In5P2As3 in Imm2 was studied in GGA-PBE (remark: without LO-TO splitting), where its top optical phonon equals 302 cm-1. Within GGA-PBE, lead calcium hafnium oxide (PbCaHf2O6) in #123 (remark: without LO-TO splitting) is found to have a top optical phonon of 821 cm-1. Within GGA-PBEsol, hafnium nickel silicide (HfNiSi) in #216 (at 16 GPa) (remark: without LO-TO splitting) is found to have a top optical phonon of 354 cm-1. Within GGA-PBE, zinc-blende AlP in F-43m (-3% biaxial strain in the (110) plane, other dimensions held) (remark: without LO-TO splitting) is found to have a top optical phonon of 461 cm-1. Experiment gives unstrained AlP (zincblende, F-43m) a zone-centre TO phonon of 54.5 meV.